Simulation summary

The reaction Si-O + H2O → Si-OH + H-O of one molecule with one Si-O bond in Si₂₈B₆P₄O₇₅ model of BPSG with three B and two P for every 14 Si (one 1.66 Å bond chosen for a low-energy saddle point, first coordination shell 4 O around the attacked Si and 1 P + 1 Si around the leaving O, whose bond angle is 123°) was studied in r2SCAN+rVV10 (remark: this method missed its lab check on reaction energies; the glass is a bond-switching model; other bonds change too; the molecule splits at another bond first), where its reaction energy (from the free gas and the empty glass, negative if favourable) equals -0.44 eV.
the reaction CH3CCHC(CH2)O* → CH3CCHCCH2* + O* on Si-terminated NiSi2(111) was studied in optB88-vdW//rev-vdW-DF2 (remark: not checked against measurements), where its reaction energy (each species adsorbed separately) equals 0.04 eV.
dissociation of adsorbed Ru(cyclo[CCHCHCHCHCH]) into Ru* and cyclo[CCHCHCHCHCH]* on Ru(10-11) was studied in rev-vdW-DF2 (remark: this method puts whole depositions too far uphill), where its reaction energy (each species adsorbed separately) equals -0.15 eV.
The reaction O-H* + HfCp2Cl2 → O-Hf(C5H5)Cl2* + CpH (HfCp2Cl2 = dichlorobis(cyclopentadienyl)hafnium) at a full inhibitor layer of aniline (bound by aniline + OH* → C6H6N* + H2O; 4.2 per nm²), less one molecule per cell, on non-crystalline HfO₂ with 6.7 surface OH groups per square nanometer (1.19 nm² surface unit cell) was studied in r2SCAN+rVV10 (remark: not checked against measurements; one patch of a glass that a learned potential made; other bonds change too), where its reaction energy (from the separated reactants to the adsorbed products) equals 0.05 eV and its reaction energy (from the separated reactants to the separated products) equals 0.22 eV.
Within optB88-vdW//rev-vdW-DF2, *AlHF₂ → *AlHF + *F over Ir(111) (remark: this method puts whole depositions too far uphill; a bond is so stretched that an adsorbate may be little more than its pieces) is found to have a reaction energy (each species adsorbed separately) of 1.17 eV.
Within rev-vdW-DF2, the reaction Si₃H₈* + I* → SiH₃SiH₂SiH₂* + HI* on Si-terminated tetragonal MoSi₂(112) (remark: not checked against measurements) is found to have a reaction energy (each species adsorbed separately) of 0.62 eV.
The reaction Si-H + H2O → Si-OH + H2 of one molecule with one Si-H bond in hydrogenated amorphous silicon carbide (SiC:H) with 42% H (modelled as Si40C44H60) (at one 1.48 Å bond picked as typical, with the attacked Si bonded to H at 1.48, C at 1.92, C at 1.93 and C at 2.03 Å, and the leaving H to 1 Si) was studied in r2SCAN+rVV10 (remark: this method missed its lab check on reaction energies; the glass is a bond-switching model), where its reaction energy (from the free gas and the empty glass, with the by-product removed to the gas, negative if favourable) equals -0.69 eV.
Within RPBE//rev-vdW-DF2, surface decomposition of SiH₃F* to SiH₃* + F* on the Si termination of TaSi₂(10-12) (remark: not checked against measurements) is found to have a reaction energy (each species adsorbed separately) of -0.09 eV.
the reaction Ni(tmeda)Cl2* + Si* → Ni(tmeda)Cl* + SiCl* on Ni-terminated δ-Ni2Si(100) (axes b < a < c) (tmeda: tetramethylethylenediamine) was studied in optB88-vdW//rev-vdW-DF2 (remark: this method puts whole depositions too far uphill; the surface itself rearranges), where its reaction energy (each species adsorbed separately) equals -1.00 eV.
Within HSE06-D3(BJ)//r2SCAN+rVV10, the etch step (*Si)2SiF2 + F(g) → (*Si)SiF3 + *Si• (F• breaking the Si-Si back bond; once the site has reacted with 1 F2) on Si(111) covered by 1 ML F (one per top Si atom) (surface unit cell of 1.15 nm²) (remark: not checked against measurements; an adsorbed atom starts beneath the surface; the path was followed in a higher electronic state) is found to have a reaction energy (from the separated reactants to the product) of -4.09 eV.
Within ωB97M-V//r2SCAN+rVV10, the reaction PH3 → PH2* + H* (with the H going to the surface's O, opening one of the surface's Si-O bonds) on amorphous SiO₂ dried to 1.4 free OH per nm², with strained Si atoms exposed (1.45 nm² surface unit cell) (remark: not checked against measurements; one patch of a glass that a learned potential made; the slab has a lower form) is found to have a reaction energy (from the separated reactants to the adsorbed products) of -1.14 eV.
the reaction Mo((CH3)3CN)2Cl2* + SiH3* → Mo((CH3)3CN)2Cl* + SiH3Cl* on Mo(110) was studied in optB88-vdW//rev-vdW-DF2 (remark: this method puts whole depositions too far uphill), where its reaction energy (each species adsorbed separately) equals 0.91 eV.
Within RPBE//r2SCAN+rVV10, the etch step *AlF + *F → AlF2(g) (the Al is an adatom, and takes F from the terrace) on Al(111) with 8.2 F/nm² on the terrace (surface unit cell of 1.10 nm²) (remark: not checked against measurements; other bonds change too; the initial surface has a lower form) is found to have a reaction energy (to the adsorbed products, before desorption) of -1.73 eV.
Within RPBE//rev-vdW-DF2, the reaction CH2CCH2* → CH2CCH* + H* on Al-terminated θ-CuAl2(001) (remark: not checked against measurements) is found to have a reaction energy (each species adsorbed separately) of 0.30 eV.
Within rev-vdW-DF2//r2SCAN+rVV10, the reaction phenol → C6H5O* + H* (by C-H scission) on clean (111) facet of Cu (0.88 nm² surface unit cell) (remark: not checked against measurements) is found to have a reaction energy (from the separated reactants to the adsorbed products) of 0.18 eV.
the reaction Sc(Me-amd)* + H* → Sc* + HMe-amd* on Al/Sc-terminated Al3Sc(111) (HMe-amd: N,N'-dimethylacetamidine, Me-amd: N,N'-dimethylacetamidinate) was studied in optB88-vdW//rev-vdW-DF2 (remark: this method puts whole depositions too far uphill), where its reaction energy (each species adsorbed separately) equals 1.58 eV.
the reaction Pt(CH3)2(cod)* → Pt(CH3)2* + cod* on Si-terminated PtSi(011) (axes b < a < c) (cod: 1,5-cyclooctadiene) was studied in RPBE//rev-vdW-DF2 (remark: this method puts whole depositions too far uphill; a pose with a barely broken bond is lower), where its reaction energy (each species adsorbed separately) equals -1.72 eV.
the reaction CH3N* → CH2N* + H* on Al/Rh-terminated RhAl(110) was studied in rev-vdW-DF2 (remark: not checked against measurements), where its reaction energy (each species adsorbed separately) equals 0.00 eV.
Within rev-vdW-DF2, *CH₃CH₂OH → *CH₃CHOH + *H over Rh(111) (remark: not checked against measurements) is found to have a reaction energy (each species adsorbed separately) of -0.14 eV.
Within r2SCAN+rVV10//rev-vdW-DF2, *Al(CH₃)₃ + *IrF₆ → *Al(CH₃)₃F + *IrF₅ on the mixed Al/Ir-terminated IrAl(110) surface (remark: this method puts whole depositions too far uphill; a bond is so stretched that an adsorbate may be little more than its pieces; the surface itself rearranges) is found to have a reaction energy (each species adsorbed separately) of -2.91 eV.
Within ωB97M-V//r2SCAN+rVV10, the reaction N-H* + TiBr4 → N-TiBr3* + HBr on amorphous Si3N4 with 4.3 NH2 and 4.3 NH per nm² (1.16 nm² cell) (remark: not checked against measurements; its edge-sharing tetrahedra may be unusually reactive; one patch of a glass that a learned potential made; the adsorbed by-product has given its proton to another atom; the slab has a lower form) is found to have a reaction energy (from the separated reactants to the adsorbed products) of -1.18 eV and a desorption energy of the gaseous product of 0.65 eV.
Within rev-vdW-DF2, BBB* → B2* + B* on the Si-terminated C54-TiSi₂(111) surface (remark: not checked against measurements; the surface itself rearranges) is found to have a reaction energy (each species adsorbed separately) of -0.21 eV.
Within RPBE//rev-vdW-DF2, the reaction TiCpCl3* → Ti(cyclo[CCHCHCHCH])Cl3* + H* on Al-terminated Al3Ti(110) (remark: this method puts whole depositions too far uphill) is found to have a reaction energy (each species adsorbed separately) of 0.33 eV.
Within rev-vdW-DF2//r2SCAN+rVV10, the reaction O-H* + O-Ti(OiPr)3* → (O)2Ti(OiPr)2* + iPrOH (later ligand exchange; following O-H* + Ti(OiPr)4 → O-Ti(OiPr)3* + iPrOH; the grafted Ti is bonded to one O and one OH of the surface) on hydroxylated anatase TiO₂(001) with 4.7 terminal OH/nm² (surface cell area 1.28 nm²) (remark: not checked against measurements) is found to have a reaction energy (to the separated products) of 1.32 eV, a reaction energy (to the separated products, at the best site found) of 0.54 eV, a reaction energy (to the adsorbed products, before desorption) of 0.08 eV and a desorption energy of the gaseous product of 1.24 eV.
SiHN(CH₃)₂(a) → N(CH₃)₂(a) + SiH(a) at the Si-terminated Mo₅Si₃(110) surface was studied in r2SCAN+rVV10//rev-vdW-DF2 (remark: not checked against measurements), where its reaction energy (each species adsorbed separately) equals -0.28 eV.
The reaction O-H* + MoCl5 → O-MoCl4* + HCl at a full inhibitor layer of butanethiol (bound by BuSH + OH* → C4H9S* + H2O; 3.1 per nm²) on non-crystalline Ta₂O₅ with 4.7 surface OH groups per square nanometer (1.27 nm² surface unit cell) was studied in r2SCAN+rVV10 (remark: not checked against measurements; one patch of a glass that a learned potential made; other bonds change too; the reference layer relaxed to a lower form; the slab has a lower form), where its reaction energy (from the separated reactants to the adsorbed products) equals -0.50 eV and its reaction energy (from the separated reactants to the separated products) equals -0.32 eV.
Within rev-vdW-DF2 on r2SCAN+rVV10 geometries, the reaction Hf-O + HCl → Hf-Cl + H-O of one molecule with one Hf-O bond in amorphous HfSiO4 (at one 2.24 Å bond picked as typical, with the attacked Hf bonded to 6 O, and the leaving O to 1 Si and 2 Hf at angles of 104° and 127° to the bond) (remark: the same calculation in r2SCAN+rVV10 missed its lab check on reaction energies; a learned potential made the glass; other bonds change too; the search is unsure in glasses with a metal; the molecule splits at another bond first; the attacked bond doesn't fully break) is found to have a reaction energy (from the free gas and the empty glass, negative if favourable) of 0.61 eV.
Within r2SCAN+rVV10//rev-vdW-DF2, the reaction I2* → 2 I* on Al-terminated γ-TiAl(110) (remark: not checked against measurements; the slab's lower magnetic state isn't used) is found to have a reaction energy (each species adsorbed separately) of -1.79 eV.
The reaction P-O + H2 → P-H + H-O of one molecule with one P-O bond in phosphosilicate glass with one P to eight Si (modelled as Si32P4O74) (at one 1.58 Å bond picked for a low product, with the attacked P bonded to 4 O, and the leaving O to 1 P and 1 Si at an angle of 147° to the bond) was studied in rev-vdW-DF2 on r2SCAN+rVV10 geometries (remark: the same calculation in r2SCAN+rVV10 missed its lab check on reaction energies; the glass is a bond-switching model), where its reaction energy (from the free gas and the empty glass, negative if favourable) equals -0.09 eV.
Within rev-vdW-DF2//r2SCAN+rVV10, the etch step *NbCl + *Cl → NbCl2(g) (the Nb is an adatom, and takes Cl from the terrace) on Nb(110) with 3.3 Cl/nm² on the terrace (surface unit cell of 1.23 nm²) (remark: not checked against measurements; its electronic state is in doubt; the open-shell product is less sure) is found to have a reaction energy (to the separated products) of 5.29 eV.
Within RPBE//rev-vdW-DF2, CH₃N(CH₂)CH₂CH₂N(CH₃)CH₃(a) → CH₃N(CH₃)CH₂CH₂NCH₃(a) + CH₂(a) at the Si-terminated CoSi₂(111) surface (remark: not checked against measurements) is found to have a reaction energy (each species adsorbed separately) of -0.56 eV.
The reaction As (second layer) + Si (top layer) → As (top layer) + Si (second layer) (direct exchange between the top two layers; the two bonded atoms swap places directly, with no adatom or vacancy to help) on clean Si(001)-2×1 (2.36 nm² cell) was studied in HSE06-D3(BJ)//r2SCAN+rVV10 (remark: not checked against measurements; a bare dimer is flat rather than buckled in some state; its electronic state is in doubt), where its reaction energy equals -0.95 eV.